ordered In0.2Ga0.4Al0.4As (space group #119) by MGGAC → calculated energy band gap 1.89 eV
WVO5 (space group #38) by HISS (remark: doubtful) → calculated energy band gap 0.83 eV